* Mg₃TeSe₂ (space group No. 9), vacancy on the Te sublattice: r2SCAN+rVV10 with HSE06 band edges (remark: further charges may be stable) emission width at 300 K (hole capture at charge 0) 0.57 eV
* In₂Ti₂O₇ (space group No. 12), Ti-site Al: r2SCAN with HSE06 band edges emission width at 300 K (electron capture at charge 0) 0.65 eV
* MgZn₃Se₄ (space group No. 215), Mg-site Li: r2SCAN with HSE06 band edges (remark: further charges may be stable) emission width at 300 K (electron capture at charge 0) 0.37 eV
* CuMgInTe₃ (space group No. 8), In-site Sn: r2SCAN+rVV10 with HSE06 band edges emission width at 300 K (hole capture at charge 0) 0.24 eV
* Aurivillius-phase SrBi₂Ta₂O₉ (space group No. 36), Sr-site Li: DD-RSH-CAM emission width at 300 K (electron capture at charge 0) 0.75 eV
* columbite-type ZnV₂O₆, interstitial vanadium: r2SCAN with HSE06 band edges (remark: further charges may be stable) emission width at 300 K (hole capture at charge +4) 0.54 eV
* ZnInGaO₄ (space group No. 160), Ga-site vanadium: HSE emission width at 300 K (electron capture at charge +2) 0.70 eV
* scheelite-type ScVO₄ (space group No. 88), Sc-site Fe: r2SCAN with HSE06 band edges (remark: further charges may be stable) emission width at 300 K (hole capture at charge -1) 0.49 eV